{"formula": "Mg solute atom at the [11̄0]-axis Σ3 symmetric tilt CSL boundary on the (111) plane of bcc Mo", "case": "substitutional at the most compressed Mo site, one solute per 0.69 nm²", "xc": "DFT (r2SCAN)", "remark": "this method missed its lab check", "E_seg relative to a substitutional site in bulk Mo (negative if bound) [eV]": 0.26}